At the HSE06 ΔSCF on r2SCAN+rVV10 geometries level, a surface Hf atom (bonded to 6 O, and to N of the adsorbate; 1.4 Å below the adsorbate-free surface's top heavy atom) beside intact adsorbed HfCp(NMe2)3 on amorphous HfO2 with 6.7 OH groups/nm² (coverage = 0.84/nm2) (remark: its lab check passed, but had no case like this; one small patch, and a learned potential made the glass; its calibration, in a metal, may not carry over; at best metastable, as a reacted form is lower; a bond of the surface opens; less sure for a transition metal in a compound) shows a Hf 4f7/2 binding energy (referenced to the vacuum level of the adsorbate-free surface, calibrated to one measured line) of 21.07 eV. According to r2SCAN ΔSCF on r2SCAN+rVV10 geometries, a Hf atom (in C9H17HfN2O3; bonded to 2 N and 5 C, and to O of the surface) of the adsorbed product of the step O-Hf(C5H5)(NMe2)2* + O3 → O-Hf(C5H5)(NMe2)(NMeCH2-OOOH)* (earlier: HfCp(NMe2)3 binds at O-H and loses NMe2 as HNMe2) on α-cristobalite SiO2 (101) with silanol number αOH = 4.9 nm⁻² (single silanols) (coverage = 0.61/nm2) (remark: its lab check passed, but had no case like this; its calibration, in a metal, may not carry over; the product may have lower forms; less sure for a transition metal in a compound) has a Hf 4f7/2 binding energy (referenced to the vacuum level of the adsorbate-free surface, calibrated to one measured line) of 21.63 eV.